GAM predicts that the (10-10) surface of TaPd3 in P63/mmc (14.2 Å film) has an electronic density of states near the Fermi level (within about 0.2 eV) of 0.631 states/eV per atom.